Calculated properties

PBEsol ΔSCF on r2SCAN+rVV10 geometries run on pristine (1̄11) facet of m-HfO₂, surface Hf atom (bonded to 6 O, and to F of the adsorbate; 1.2 Å below the adsorbate-free surface's top heavy atom) beside reacted hexafluoroacetylacetone (enol) (split into C5HF6O2 (on Hf) and H (on O)), adsorbed at an areal density of 0.76/nm² (remark: its lab check passed, but had no case like this; its calibration, in a metal, may not carry over; other products may be lower; less sure for a transition metal in a compound) finished: Hf 4f7/2 XPS binding energy referred to the vacuum level of the surface before adsorption and calibrated to a single measured peak = 21.50 eV
PBEsol ΔSCF on r2SCAN+rVV10 geometries run on α-quartz SiO2(0001) with 9.7 geminal silanols per nm², Hf atom (bonded to 4 I, and to O of the surface) of intact adsorbed HfI4, coverage 0.70 per nm² (remark: its lab check passed, but had no case like this; its calibration, in a metal, may not carry over; less sure for a transition metal in a compound) finished: Hf 4f7/2 XPS binding energy referred to the vacuum level of the surface before adsorption and calibrated to a single measured peak = 22.23 eV